Simulation summary

r2SCAN run on triclinic Bi8 O28 Pd1 Si7 in P1, #1 finished: ΔHf = -2.02 eV per atom
r2SCAN run on zircon-type GdCrO4 finished: ΔHf = -2.79 eV per atom
r2SCAN run on orthorhombic B6 Nb5 in Cmmm, #65 finished: ΔHf = -0.85 eV per atom
r2SCAN run on tetragonal Cd1 Mg2 S5 Zn2 in I-4m2, #119 finished: ΔHf = -1.20 eV per atom
r2SCAN run on hexagonal Co2 Si3 in P63cm, #185, without spin polarization finished: ΔHf = -0.30 eV per atom
r2SCAN run on Ca3Ti2O7 in I4/mmm finished: ΔHf = -3.38 eV per atom; vs experiment: Ca3Ti2O7 (Cmc21): formation enthalpy = -3999.1 kJ/mol, or -3.454 eV/atom (298 K)
r2SCAN run on orthorhombic Au5 Ba1 Ga3 in Cmcm, #63 finished: ΔHf = -0.45 eV per atom
r2SCAN run on Cd2Sb2O7 in Fd-3m finished: ΔHf = -1.55 eV per atom
r²SCAN+rVV10 run on rhombohedral Ge2 In2 Te1 in R-3m, #166 finished: ΔHf = -0.07 eV per atom
r2SCAN run on orthorhombic As6 Ca5 Ga2 in Pbam, #55 finished: ΔHf = -1.13 eV per atom
r2SCAN run on orthorhombic Cu5 Sc12 Sn1 in Immm, #71 finished: ΔHf = -0.26 eV per atom
r2SCAN run on Tl2O3 in R-3c finished: ΔHf = -0.76 eV per atom; vs experiment: Tl2O3 (Ia-3): formation enthalpy = -390 kJ/mol (298 K)